{"formula": "YGa2AlN4", "sg": "Pm", "xc": "PBE", "average volume per atom [Å3/atom]": 13.0}